{"compound": "tetragonal SmOs4B4", "space_group": "#86", "method": "DFT-r2SCAN", "plasma energy in r2SCAN [eV]": 2.11, "resistivity at 300 K of a square wire 8 nm wide in r2SCAN [μΩ cm]": 245.6, "phonon-limited resistivity at 77 K by Ziman's formula in r2SCAN [μΩ cm]": 31.46, "Drude lifetime of the electrons at 300 K in r2SCAN [fs]": 4.9, "rise of the phonon-limited resistivity with temperature at 300 K [% per K]": 0.394, "ratio of the highest to the lowest resistivity by direction in r2SCAN": 1.06}
{"compound": "rhombohedral Ti2NbB6", "space_group": "#166", "method": "DFT-r2SCAN", "plasma energy in r2SCAN [eV]": 6.14, "resistivity at 300 K of a square wire 8 nm wide in r2SCAN [μΩ cm]": 17.7, "phonon-limited resistivity at 77 K by Ziman's formula [μΩ cm]": 0.21, "Drude lifetime of the electrons at 300 K in r2SCAN [fs]": 22.5, "rise of the phonon-limited resistivity with temperature at 300 K in r2SCAN [% per K]": 0.521, "ratio of the highest to the lowest resistivity by direction in r2SCAN": 1.05}
{"compound": "LuHf7Os8", "space_group": "Pm-3m", "system": "spin-orbit: if heavy", "method": "the bands' velocities (r2SCAN, with PBEsol's spin-orbit correction)", "plasma energy in r2SCAN [eV]": 4.14}
{"compound": "trigonal Mg6Pd3Sn", "space_group": "#164", "method": "DFT-r2SCAN", "plasma energy in r2SCAN [eV]": 4.77, "resistivity at 300 K of a square wire 8 nm wide in r2SCAN [μΩ cm]": 24.8, "phonon-limited resistivity at 77 K by Ziman's formula in r2SCAN [μΩ cm]": 2.08, "Drude lifetime of the electrons at 300 K in r2SCAN [fs]": 16.6, "rise of the phonon-limited resistivity with temperature at 300 K in r2SCAN [% per K]": 0.365, "ratio of the highest to the lowest resistivity by direction in r2SCAN": 1.39}
{"compound": "TbNiC2", "space_group": "Amm2", "method": "DFT-r2SCAN", "plasma energy in r2SCAN [eV]": 3.20, "resistivity at 300 K of a square wire 8 nm wide in r2SCAN [μΩ cm]": 47.2, "phonon-limited resistivity at 77 K by Ziman's formula in r2SCAN [μΩ cm]": 9.18, "Drude lifetime of the electrons at 300 K in r2SCAN [fs]": 7.1, "rise of the phonon-limited resistivity with temperature at 300 K in r2SCAN [% per K]": 0.404, "ratio of the highest to the lowest resistivity by direction": 3.69}
{"compound": "Lu3B3N", "space_group": "P-3m1", "system": "spin-orbit: if heavy", "method": "the bands' velocities (r2SCAN, with PBEsol's spin-orbit correction)", "plasma energy in r2SCAN [eV]": 3.70}
{"compound": "Pd2AgAu2", "space_group": "Cmmm", "system": "spin-orbit: if heavy", "method": "the bands' velocities (r2SCAN, with PBEsol's spin-orbit correction)", "plasma energy in r2SCAN [eV]": 4.92}
{"compound": "orthorhombic YTh2H6", "space_group": "#71", "system": "spin-orbit: if heavy", "method": "the bands' velocities (r2SCAN, with PBEsol's spin-orbit correction)", "plasma energy in r2SCAN [eV]": 3.50}
{"compound": "tetragonal AcMg2Ag4", "space_group": "#139", "system": "spin-orbit: if heavy", "method": "the bands' velocities (r2SCAN, with PBEsol's spin-orbit correction)", "plasma energy in r2SCAN [eV]": 4.93}
{"compound": "monoclinic V5C2", "space_group": "#15", "method": "DFT-r2SCAN", "plasma energy in r2SCAN [eV]": 2.12, "resistivity at 300 K of a square wire 8 nm wide in r2SCAN [μΩ cm]": 67.7, "phonon-limited resistivity at 77 K by Ziman's formula in r2SCAN [μΩ cm]": 6.89, "Drude lifetime of the electrons at 300 K in r2SCAN [fs]": 14.6, "rise of the phonon-limited resistivity with temperature at 300 K [% per K]": 0.411, "ratio of the highest to the lowest resistivity by direction in r2SCAN": 2.68}
{"compound": "hexagonal Ti2SnB", "space_group": "#194", "system": "spin-orbit: if heavy", "method": "the bands' velocities (r2SCAN, with PBEsol's spin-orbit correction)", "plasma energy in r2SCAN [eV]": 3.92}
{"compound": "hexagonal Hf2TlC", "space_group": "#194", "system": "spin-orbit: if heavy", "method": "the bands' velocities (r2SCAN, with PBEsol's spin-orbit correction)", "plasma energy in r2SCAN [eV]": 4.02}